Au2O6S (Pc) by r²SCAN => linear pressure coefficient of Eg 30.5 meV/GPa, calculated volume deformation potential of the band gap aV -1.15 eV, calculated dE_g^dir/d ln V -1.22 eV, bulk modulus −V(∂P/∂V) 37.6 GPa
RbZnP3O9 (R32) by r²SCAN => VB1–VB2 splitting 0.00 eV
GaSc2Ge2 (Immm) by r²SCAN => closest Ge–Ge contact distance 2.49 Å, nearest-neighbour bond length d(Ga–Ge) 2.61 Å, nearest-neighbour bond length d(Sc–Ge) 2.86 Å
PdBa6As2N (P2_1/c) by r²SCAN+rVV10 => Ba 5p PDOS per atom integrated over occupied states 6.0, barycentre of the filled part of the Ba 5p band referenced to the Fermi energy -14.20 eV, Pd 4d PDOS per atom integrated over occupied states 9.7, barycentre of the filled part of the Pd 4d band referenced to the Fermi energy -3.04 eV, As 4s PDOS per atom integrated over occupied states 1.8, barycentre of the filled part of the As 4s band referenced to the Fermi energy -10.04 eV
BiSnPt2Ba (P2_1/m) by r²SCAN+rVV10 => Vzz at the Bi nucleus 15.3 ×10²¹ V/m², asymmetry parameter η of the Bi EFG tensor 0.23, magnitude of the Bi quadrupole coupling constant 156 MHz, highest Bi NQR frequency 26.0 MHz
PdFe3P2 (Pmc2_1) by r²SCAN => relative change in magnetic moment per unit volumetric strain, (dM/M)/(dV/V) 1.41, bulk modulus −V(∂P/∂V) 180 GPa
Sc8Ge3Te4Se (R-3m) by r²SCAN => DOS(EF) 0.32 per eV per atom
RuRhSi2 (Cm) by r²SCAN => average interband ε₂ between 800 and 2500 nm 17